Crystal  Symmetry  System  Method  Remark  Result
PbSi₅C₃Ge₃  P3m1  -  rSCAN  -  DOS within ~0.4 eV of E_F 0.257 states/eV per atom
Sn₂SSe  -  free-standing 2D crystal  DFT-PBE  doubtful  EA 3.43 eV
Mn₂FeNi  P4mm  uniaxial [100] strain of +4.5%  MEAM (force field)  -  atomic volume 12.1 Å³ per atom
SnSiO4  Cmmm  -2% biaxial strain in the (001) plane  DFT-PBEsol  without LO-TO splitting  highest phonon wavenumber at q = 0 (without LO–TO splitting) 869 cm-1
GaAlAsBi  I2₁2₁2₁  biaxially strained by -2% in the (001) plane  DFT-PBEsol  -  ΔE vs. the undeformed cell 5.725 meV/atom; half-trace of the in-plane stress tensor (compression negative) -1.712 GPa
SiSn  I-4m2  at 1.5 GPa  DFT (r2SCAN)  -  theoretical band gap E_g 0.00 eV
FeCoPtNi  Pmmm  uniaxial [001] strain of +0.8%  DFT-PBEsol  -  atomic volume 11.9 Å³ per atom
TaSi₄C₅  P3m1  biaxially strained by -1.5% in the (0001) plane  DFT-PBEsol  -  theoretical band gap E_g 0.00 eV
CrTiNbN3  P-3m1  P-3m1 order with 33% unlike pairs  DFT-PBE  -  theoretical band gap E_g 0.00 eV
Mg₄ZrSnO₈  P2/m  -  DFT (r2SCAN)  -  atomic volume 11.3 Å³ per atom
GaBNSb  R3m  -  DFT-PBE  -  DOS within ~0.2 eV of E_F 0.130 states/eV per atom
MgZnO2  R-3m  -  LDA (VWN)  -  direction-averaged hole mass m_h (harmonic mean) 1.093 m_0
Cr₂PI  Pmn2₁  uniaxial [001] strain of -1%  SevenNet-l3i5 (machine-learned potential)  doubtful  ΔE vs. the undeformed cell 0.748 meV/atom; longitudinal stress in uniaxial tension (+) or compression (−) -1.237 GPa
YCd₄AsO₄  P4/mmm  -  DFT (r2SCAN)  -  atomic volume 16.8 Å³ per atom
CoAgAl  P3m1  biaxially strained by +0.8% in the (0001) plane  DFT (r2SCAN)  -  DOS within ~0.2 eV of E_F 0.396 states/eV per atom; Fermi velocity averaged over the Fermi surface 5.141 10⁵ m/s; near-E_F spin polarization -8.99 %; maximum local spin moment 1.655 Bohr magnetons; ΔE vs. the undeformed cell 1.546 meV/atom; half-trace of the in-plane stress tensor (compression negative) 2.071 GPa
GaAl  R3̄m  biaxially strained by -2% in the (0001) plane  DFT-PBEsol  -  unit cell dimension a 2.879 angstrom